{"compound": "amorphous Al2O3 with 7.2 OH per nm²", "system": "reaction C6H12BO3* + H* → C6H13BO3 at a full inhibitor layer of pinacolborane (bound by HBpin + H* → BC6H12O2* + H2; 2.7 per nm²), 1.11 nm² cell", "method": "transition-state theory on HSE06-D3(BJ)//r2SCAN+rVV10", "remark": "r2SCAN+rVV10 missed its lab check on layers' densities and losses; one patch of a glass that a learned potential made; the slab has a lower form", "log10 of the net rate per site in s⁻¹, ignoring competing reactions (150 °C)": 2.0, "log10 of the net rate per site in s⁻¹, ignoring competing reactions (250 °C)": 5.3, "log10 of the net rate per site in s⁻¹, ignoring competing reactions (350 °C)": 7.3, "log10 of the net rate per site in s⁻¹, ignoring competing reactions (450 °C)": 8.5}
{"compound": "Cu (111), bare", "system": "reaction [C4H9S]* + Si(NCO)4 → NCO* + [C4H9S]Si(NCO)3 at a full inhibitor layer of butanethiol (bound by BuSH → C4H9S* + ½ H2; 6.1 per nm²), less one molecule per cell,, A = 1.48 nm², P = 10 Pa", "method": "transition-state theory on r2SCAN+rVV10", "remark": "not checked against measurements; with estimated vibrations", "log10 of the net rate per site in s⁻¹, ignoring competing reactions (150 °C)": -18.2, "log10 of the net rate per site in s⁻¹, ignoring competing reactions (250 °C)": -15.2, "log10 of the net rate per site in s⁻¹, ignoring competing reactions (350 °C)": -13.0}
{"compound": "W (110), bare", "system": "reaction HfCp(NMe2)3 → Hf(C5H5)(NMe2)2* + NMe2* (HfCp(NMe2)3 = (cyclopentadienyl)tris(dimethylamido)hafnium) at a full inhibitor layer of 1-octanethiol (bound by OctSH → C8H17S* + ½ H2; 6.1 per nm²), less one molecule per cell,, A = 1.48 nm², P = 10 Pa", "method": "transition-state theory on optB88-vdW//r2SCAN+rVV10", "remark": "not checked against measurements; from a constrained structure, not a true saddle; the final products' energy is unknown; the inhibitors move aside, over an unknown barrier; with estimated vibrations", "log10 of the net rate per site in s⁻¹, ignoring competing reactions (150 °C)": -112.0, "log10 of the net rate per site in s⁻¹, ignoring competing reactions (250 °C)": -91.9, "log10 of the net rate per site in s⁻¹, ignoring competing reactions (350 °C)": -78.3}
{"compound": "amorphous InGaZnO4 surface bearing 6.9 OH groups per nm²", "system": "reaction [C6H6N]* + Ru(tmm)(CO)3 → [C6H6N]Ru(tmm)(CO)2* + CO (Ru(tmm)(CO)3 = tricarbonyl(trimethylenemethane)ruthenium) at a full inhibitor layer of aniline (bound by aniline + OH* → C6H6N* + H2O; 4.3 per nm²), less one molecule per cell,, A = 1.16 nm², P = 10 Pa", "method": "transition-state theory on r2SCAN+rVV10", "remark": "not checked against measurements; a higher saddle may lie on the way; a spectator ligand has slipped on or left its metal; one patch of a glass that a learned potential made; the slab has a lower form; with estimated vibrations", "log10 of the net rate per site in s⁻¹, ignoring competing reactions (150 °C)": -33.0, "log10 of the net rate per site in s⁻¹, ignoring competing reactions (250 °C)": -26.8, "log10 of the net rate per site in s⁻¹, ignoring competing reactions (350 °C)": -22.6}
{"compound": "amorphous SiO2 surface bearing 4.1 OH groups per nm²", "system": "reaction O-H* + Ru(EtCp)(NC4H4) → O-Ru(EtCp)* + pyrrole (Ru(EtCp)(NC4H4) = (ethylcyclopentadienyl)(pyrrolyl)ruthenium) at a full inhibitor layer of (dimethylamino)trimethylsilane (bound by SiMe3(NMe2) + H* → SiC3H9* + C2H7N; 2.8 per nm²), A = 1.45 nm², P = 10 Pa", "method": "transition-state theory on rev-vdW-DF2//r2SCAN+rVV10", "remark": "not checked against measurements; one patch of a glass that a learned potential made; the slab has a lower form; with estimated vibrations", "log10 of the net rate per site in s⁻¹, ignoring competing reactions (150 °C)": -11.0, "log10 of the net rate per site in s⁻¹, ignoring competing reactions (250 °C)": -8.2, "log10 of the net rate per site in s⁻¹, ignoring competing reactions (350 °C)": -6.3}
{"compound": "hydroxylated m-ZrO2(-111) with 4.5 × 10¹⁴ bridging OH/cm²", "system": "reaction O-H* + Zr(NMe2)4 → O-Zr(NMe2)3* + HNMe2 (Zr(NMe2)4 = tetrakis(dimethylamido)zirconium) at a full inhibitor layer of acetylacetone (enol) (bound by Hacac + OH* → C5H7O2* + H2O; 3.0 per nm²), A = 1.33 nm², P = 10 Pa", "method": "transition-state theory on HSE06-D3(BJ)//r2SCAN+rVV10", "remark": "not checked against measurements; the inhibitors move aside, over an unknown barrier; with estimated vibrations", "log10 of the net rate per site in s⁻¹, ignoring competing reactions (150 °C)": -34.6, "log10 of the net rate per site in s⁻¹, ignoring competing reactions (250 °C)": -29.4, "log10 of the net rate per site in s⁻¹, ignoring competing reactions (350 °C)": -26.0}
{"compound": "amorphous HfO2 surface bearing 6.7 OH groups per nm²", "system": "reaction HfCl4 → HfCl3* + Cl* at a full inhibitor layer of FC6H4NH2 (bound by FC6H4NH2 + OH* → C6H5NF* + H2O; 3.3 per nm²), A = 1.19 nm², P = 10 Pa", "method": "transition-state theory on r2SCAN+rVV10", "remark": "not checked against measurements; from a constrained structure, not a true saddle; one patch of a glass that a learned potential made; the top may be a constrained point on the way into the layer; the top of the way in, as none of the reaction's own was located; with estimated vibrations", "log10 of the net rate per site in s⁻¹, ignoring competing reactions (150 °C)": -2.9, "log10 of the net rate per site in s⁻¹, ignoring competing reactions (250 °C)": -2.5, "log10 of the net rate per site in s⁻¹, ignoring competing reactions (350 °C)": -2.2}
{"compound": "bare TiN(100)", "system": "reaction RuO4 → RuO3* + O* at a full inhibitor layer of 1-octanethiol (bound by OctSH → C8H17S* + ½ H2; 5.6 per nm²), less one molecule per cell,, 1.78 nm² cell, gas at 10 Pa", "method": "transition-state theory on optB88-vdW//r2SCAN+rVV10", "remark": "not checked against measurements; from a constrained structure, not a true saddle; the product can fall back, so it assumes a further step that takes 1 s; the reference layer relaxed to a lower form; with estimated vibrations", "log10 of the net rate per site in s⁻¹, ignoring competing reactions (150 °C)": -8.3, "log10 of the net rate per site in s⁻¹, ignoring competing reactions (250 °C)": -6.6, "log10 of the net rate per site in s⁻¹, ignoring competing reactions (350 °C)": -5.4}
{"compound": "bare Ru(0001)", "system": "reaction Ru(EtCp)2 → C14H17Ru* + H* (by C-H scission; Ru(EtCp)2 = bis(ethylcyclopentadienyl)ruthenium) at a full inhibitor layer of (diethylamino)trimethylsilane (bound by SiMe3(NEt2) → SiC7H18N* + ½ H2; 1.9 per nm²), less one molecule per cell,, 1.57 nm² cell, gas at 10 Pa", "method": "transition-state theory on optB88-vdW//r2SCAN+rVV10", "remark": "not checked against measurements; an unconfirmed saddle; assumes that the H is carried off; the inhibitors move aside, over an unknown barrier; with estimated vibrations", "log10 of the net rate per site in s⁻¹, ignoring competing reactions (150 °C)": 1.5, "log10 of the net rate per site in s⁻¹, ignoring competing reactions (250 °C)": 3.6, "log10 of the net rate per site in s⁻¹, ignoring competing reactions (350 °C)": 4.1}
{"compound": "bare cubic TaN(100), distorted", "system": "reaction HfCpCl3 → C5H4Cl3Hf* + H* (by C-H scission, with the H going to the surface's N; HfCpCl3 = trichloro(cyclopentadienyl)hafnium), 1.54 nm² cell, gas at 10 Pa", "method": "transition-state theory on r2SCAN+rVV10", "remark": "this method missed its lab check on sticking probabilities; a structure isn't fully relaxed; its electronic state is in doubt; the ideal slab's distortion is peculiar to this cell; the product can fall back, so it assumes a further step that takes 1 s; with estimated vibrations", "log10 of the net rate per site in s⁻¹, ignoring competing reactions (150 °C)": -5.6, "log10 of the net rate per site in s⁻¹, ignoring competing reactions (250 °C)": -4.4, "log10 of the net rate per site in s⁻¹, ignoring competing reactions (350 °C)": -3.6, "log10 of the net rate per site in s⁻¹, ignoring competing reactions (450 °C)": -3.0}
{"compound": "native copper oxide modeled as Cu2O(100) with 5.6 bridging OH nm⁻²", "system": "reaction O-H* + Ru(EtCp)(dmpd) → O-Ru(dmpd)* + EtCpH (Ru(EtCp)(dmpd) = (2,4-dimethylpentadienyl)(ethylcyclopentadienyl)ruthenium), A = 1.43 nm², P = 10 Pa", "method": "transition-state theory on r2SCAN+rVV10", "remark": "this method missed its lab check on sticking probabilities; a higher saddle may lie on the way; an upper limit; crowded by its periodic images", "log10 of the net rate per site in s⁻¹, ignoring competing reactions (150 °C)": -8.7, "log10 of the net rate per site in s⁻¹, ignoring competing reactions (250 °C)": -7.3, "log10 of the net rate per site in s⁻¹, ignoring competing reactions (350 °C)": -6.4, "log10 of the net rate per site in s⁻¹, ignoring competing reactions (450 °C)": -5.7}
{"compound": "amorphous RuO2 film on Ru(0001) bearing 3.8 OH/nm² (model of the native oxide on Ru)", "system": "reaction Ru(EtCp)2 → C14H17Ru* + H* (by C-H scission, and then H2O leaves to the gas; Ru(EtCp)2 = bis(ethylcyclopentadienyl)ruthenium) at a full inhibitor layer of pyridine (bound by pyridine → pyridine*; 1.9 per nm²), A = 1.57 nm², P = 10 Pa", "method": "transition-state theory on rev-vdW-DF2//r2SCAN+rVV10", "remark": "not checked against measurements; its electronic state is in doubt; one patch of a glass that a learned potential made; the reference layer relaxed to a lower form; with estimated vibrations", "log10 of the net rate per site in s⁻¹, ignoring competing reactions (150 °C)": -5.5, "log10 of the net rate per site in s⁻¹, ignoring competing reactions (250 °C)": -4.7, "log10 of the net rate per site in s⁻¹, ignoring competing reactions (350 °C)": -4.1}
{"compound": "amorphous MoO3 with 4.1 OH/nm² (model of the native oxide on Mo)", "system": "reaction O-H* + HfCl4 → O-HfCl3* + HCl at a full inhibitor layer of pyridine (bound by pyridine → C5H4N* + H*; 2.0 per nm²), A = 1.46 nm², P = 10 Pa", "method": "transition-state theory on r2SCAN+rVV10", "remark": "not checked against measurements; a structure isn't fully relaxed; from a constrained structure, not a true saddle; its electronic state is in doubt; one patch of a glass that a learned potential made; with estimated vibrations", "log10 of the net rate per site in s⁻¹, ignoring competing reactions (150 °C)": 3.4}
{"compound": "(110)-oriented Mo with a (2×1) superstructure of O in threefold hollows (one O per two surface Mo atoms)", "system": "reaction C4H9S* → C4H9* + S* at a full inhibitor layer of butanethiol (bound by BuSH → C4H9S* + ½ H2; 5.0 per nm²), A = 1.82 nm² per cell", "method": "transition-state theory on optB88-vdW//r2SCAN+rVV10", "remark": "r2SCAN+rVV10 missed its lab check on layers' densities and losses; the loss may only thin the layer; the product can fall back, so it assumes a further step that takes 1 s; the products may lie far above their lowest places; with estimated vibrations", "log10 of the net rate per site in s⁻¹, ignoring competing reactions (150 °C)": -5.1, "log10 of the net rate per site in s⁻¹, ignoring competing reactions (250 °C)": -4.2, "log10 of the net rate per site in s⁻¹, ignoring competing reactions (350 °C)": -3.6, "log10 of the net rate per site in s⁻¹, ignoring competing reactions (450 °C)": -3.2}
{"compound": "bare CoSi2(111) slab with a Si-Co-Si top trilayer", "system": "reaction [C4H9S]* + Hf(NMe2)4 → NMe2* + [C4H9S]Hf(NMe2)3 (Hf(NMe2)4 = tetrakis(dimethylamido)hafnium) at a full inhibitor layer of butanethiol (bound by BuSH → C4H9S* + H*; 3.6 per nm²), less one molecule per cell,, A = 1.10 nm², P = 10 Pa", "method": "transition-state theory on optB88-vdW//r2SCAN+rVV10", "remark": "not checked against measurements; with estimated vibrations", "log10 of the net rate per site in s⁻¹, ignoring competing reactions (150 °C)": -13.8, "log10 of the net rate per site in s⁻¹, ignoring competing reactions (250 °C)": -12.3, "log10 of the net rate per site in s⁻¹, ignoring competing reactions (350 °C)": -11.6}
{"compound": "Si0.5Ge0.5(100) with Si–Ge dimers each carrying OH on the Si and H on the Ge, the OH alternating sides along the row", "system": "reaction Ge-H* + Ru(tmm)(CO)3 → Ge-Ru(CO)3(tmm·H)* (Ru(tmm)(CO)3 = tricarbonyl(trimethylenemethane)ruthenium) at a full inhibitor layer of (dimethylamino)trimethylsilane (bound by SiMe3(NMe2) + H* → SiC3H9* + C2H7N; 3.3 per nm²), A = 1.22 nm², P = 10 Pa", "method": "transition-state theory on optB88-vdW//r2SCAN+rVV10", "remark": "not checked against measurements; a structure isn't fully relaxed; from a constrained structure, not a true saddle; one random arrangement of the alloy; the final products' energy is unknown; with estimated vibrations", "log10 of the net rate per site in s⁻¹, ignoring competing reactions (150 °C)": -50.5, "log10 of the net rate per site in s⁻¹, ignoring competing reactions (250 °C)": -41.0, "log10 of the net rate per site in s⁻¹, ignoring competing reactions (350 °C)": -34.5}
{"compound": "Co (0001), bare", "system": "reaction Ru(chd)(CO)3 → Ru(CO)3* + chd* (Ru(chd)(CO)3 = tricarbonyl(1,3-cyclohexadiene)ruthenium), A = 0.84 nm², P = 10 Pa", "method": "transition-state theory on r2SCAN+rVV10", "remark": "this method missed its lab check on sticking probabilities; crowded by its periodic images; from a constrained structure, not a true saddle; the product can fall back, so it assumes a further step that takes 1 s; with estimated vibrations", "log10 of the net rate per site in s⁻¹, ignoring competing reactions (150 °C)": 1.9, "log10 of the net rate per site in s⁻¹, ignoring competing reactions (250 °C)": 2.6, "log10 of the net rate per site in s⁻¹, ignoring competing reactions (350 °C)": 2.5, "log10 of the net rate per site in s⁻¹, ignoring competing reactions (450 °C)": 2.4}
{"compound": "wurtzite CoO(0001) with 5.7 bridging OH per nm² (a model of cobalt's native oxide)", "system": "reaction O-H* + Ru(tmm)(CO)3 → O-Ru(CO)3(tmm·H)* (Ru(tmm)(CO)3 = tricarbonyl(trimethylenemethane)ruthenium) at a full inhibitor layer of aniline (bound by aniline + OH* → C6H6N* + H2O; 3.6 per nm²), 1.40 nm² cell, gas at 10 Pa", "method": "transition-state theory on optB88-vdW//r2SCAN+rVV10", "remark": "not checked against measurements; an upper limit; from a constrained structure, not a true saddle; the final products' energy is unknown; the true top may be higher; this method nearly closes the oxide's gap; with estimated vibrations", "log10 of the net rate per site in s⁻¹, ignoring competing reactions (150 °C)": -24.8, "log10 of the net rate per site in s⁻¹, ignoring competing reactions (250 °C)": -20.2, "log10 of the net rate per site in s⁻¹, ignoring competing reactions (350 °C)": -17.0}